Crystal	Symmetry	Theory	Remark	YRhP–CeRhP mixing energy (I41md endmembers as reference) [meV per atom]
CeY3Rh4P4	C2	SOGGA	doubtful: it includes the strain energy of another functional's geometry	0.167